Simulation summary

Within WC, a (110) thin film of BP (thickness ~10 Å, N replacing the outermost P atoms) is found to have an ionization potential (IP) of 4.9 eV.
the Ge₅Si₂C (11-20) surface (P3m1) (film 9.4 angstroms in thickness) was studied in PBEsol, where its ionization potential (IP) equals 4.8 eV.
the HfZrTi₂O₈ (100) surface (I-4m2) (film 6.8 angstroms in thickness) was studied in PBEsol, where its ionization potential (IP) equals 7.2 eV.
The (010) surface of SnS (Pnma) (4.0 Å film) was studied in LDA, where its ionization potential (IP) equals 5.2 eV. In experiments on SnS (Pnma), the ionisation energy is 4.71 eV (single crystal, 300 K, XPS).
Within SCAN, the LiBiSeTe (100) surface (Pmn2₁) (film 8.9 angstroms in thickness) is found to have an ionization potential (IP) of 5.0 eV.
the InGaNAs (11-20) surface (R3m) (film 3.7 angstroms in thickness) was studied in PBE+D3, where its ionization potential (IP) equals 5.1 eV.
the TlSe (101) surface (I4/mcm) (film 10.3 angstroms in thickness) was studied in LDA, where its ionization potential (IP) equals 5.2 eV.
Within r2SCAN, the (11-20) surface of GaAl3O6 (R-3) (9.8 Å film) is found to have an ionization potential (IP) of 8.1 eV.
Within PBEsol, the Cd₂Be₂S₃Te (11-20) surface (P3m1) (film 5.9 angstroms in thickness) is found to have an ionization potential (IP) of 5.6 eV.
Within PBE, the ordered ZnS₀.₆Se₀.₄ (11-20) surface (R3m) (film 7.9 angstroms in thickness) is found to have an ionization potential (IP) of 6.0 eV.
Within LDA, the (101) surface of Bi2O2Se (I4/mmm) (3.7 Å film) is found to have an ionization potential (IP) of 5.3 eV. In experiments on Bi2O2Se (I4/mmm), the ionisation energy is 5.1 eV (n-type, valence band level).
An isolated sheet of WMoS₃Se (Cm) (1L) was studied in HSE06@PBE (remark: doubtful), where its ionization potential (IP) equals 6.0 eV.